First-principles data

When a substitutional Re dopant in Ni (nickel) (space group #225) (1 in 27) is calculated with r²SCAN+rVV10, the near-Fermi-level density of states (DOS, window half-width ≈ 0.4 eV) is 1.168 states/eV per atom, the spin polarization near EF is -61.72 %, the net magnetic moment of the simulation cell (spin only) is 16.54 Bohr magnetons and the largest atomic spin magnetic moment is 0.838 Bohr magnetons.
When the (010) surface of ScNiP (space group Pnma) (3.7 Å film) is calculated with r2SCAN, the vacuum work function is 3.44 eV.
When a (001) slab of CaCoF4 (space group #88) (8.2 Å film) is calculated with PBEsol, the CBM depth below vacuum is 4.38 eV.
When AgSn2Bi (space group Cmcm) is calculated with PBEsol, the volume is 25.0 Å3/atom.
When a (100) slab of Pt2Al (space group #62) (10.8 Å film) is calculated with r²SCAN+SOC (remark: doubtful: it includes the strain energy of another functional's geometry), the surface energy is 1.98 J/m^2.
When TlAu3O6 (space group #12) is calculated with HISS, the computed lowest direct bandgap is 3.484 eV and the harmonic mean of the directional hole effective masses is 1.229 mₑ.
We ran rVV10 on an isolated sheet of CrSeI (space group #59) (2 layers) and found that its VBM depth below vacuum is 5.39 eV.
We ran PET-OMat-S (machine-learned potential) on a (110) slab of MoCoGa (space group #107) (13.7 Å film) and found that its surface energy is 1.91 J/m^2.
We ran PBEsol on VRhSb (space group #216) and found that its magnetic moment is 0.33 μB/atom.
When a (11-20) slab of MnCuGa (space group #194) (8.2 Å film) is calculated with HSE06, the vacuum work function is 4.56 eV.
When CdSnPSb (space group Cc) is calculated with PET-OMAD-S (machine-learned potential), the G_VRH is 21.91 GPa, the E_Hill is 57.46 GPa and the Voigt-Reuss-Hill Poisson ratio ν_VRH is 0.311.
We ran LDA on Ga on the Cd site in CdZn3Se3Te (space group #160) (1 in 4) (remark: doubtful: it includes the strain energy of another functional's geometry) and found that its substitutional energy is 0.86 eV.
We ran HSE06 on a (100) slab of HfPd4In3 (space group #139) (11.6 Å film) and found that its vacuum work function is 4.49 eV.
When Rh4PtAl5 (space group P4/mmm) is calculated with HSE06, the computed bandgap is 0.00 eV.
When a neutral Se-on-As antisite in FrAsSe3 (space group #4) (30-atom cell) is calculated with r2SCAN, the mean outward NN displacement Δr around the defect is 0.242 Å and the maximum host-atom displacement is 0.570 Å.
We ran PBEsol on CuGeAsSe (space group R3m) (remark: without LO-TO splitting) and found that its maximum zone-center phonon frequency (no LO-TO splitting) is 279 cm^-1.